First-principles data

Im-3m V(110) on Pnma Mg2SiO4(100) by r2SCAN+rVV10 => shortest interfacial contact distance 2.14 angstrom, potential step due to the interface dipole 3.02 eV
P63/mmc Pt2B(0001) on Fm-3m MgS(100) by r2SCAN+rVV10 => shortest interfacial contact distance 2.45 angstrom, potential step due to the interface dipole 2.18 eV
cubic Ni3Ge(110)/tetragonal PbBrF(001) interface by r2SCAN+rVV10 => shortest interfacial contact distance 2.33 angstrom, potential step due to the interface dipole -0.41 eV
hexagonal LaZn5(10-10)/cubic AlAs(110) interface by r2SCAN+rVV10 => shortest interfacial contact distance 2.71 angstrom, potential step due to the interface dipole -1.21 eV
cubic HoAs(100)/orthorhombic TaVO5(100) interface by r2SCAN+rVV10 => shortest interfacial contact distance 2.18 angstrom, potential step due to the interface dipole -1.92 eV
cubic LaPt2(100)/rhombohedral LaCuO2(01-12) interface by r2SCAN+rVV10 => shortest interfacial contact distance 2.28 angstrom, potential step due to the interface dipole -0.20 eV
tetragonal Ta2Se(001)/orthorhombic ZnSb(010) interface by r2SCAN+rVV10 => shortest interfacial contact distance 3.40 angstrom, potential step due to the interface dipole -0.34 eV
P63/m Nb3Se4(10-10) on Immm Sr2PdO3(001) by r2SCAN+rVV10 => shortest interfacial contact distance 1.93 angstrom, potential step due to the interface dipole 1.39 eV
rhombohedral PdCoO2(01-15)/rhombohedral Bi2Se3(0001) interface by r2SCAN+rVV10 => shortest interfacial contact distance 2.35 angstrom, potential step due to the interface dipole -0.90 eV
TiSi2(021) [Cmcm]/cubic SiGe(110) interface by r2SCAN+rVV10 => shortest interfacial contact distance 2.30 angstrom, potential step due to the interface dipole 0.25 eV
hexagonal Zr5Al3C(10-10)/orthorhombic CaSnO3(001) interface by r2SCAN+rVV10 => shortest interfacial contact distance 1.81 angstrom, potential step due to the interface dipole 1.17 eV
Im-3m W(100) on 6H SiC(10-10) by r2SCAN+rVV10 => shortest interfacial contact distance 2.13 angstrom, potential step due to the interface dipole -1.00 eV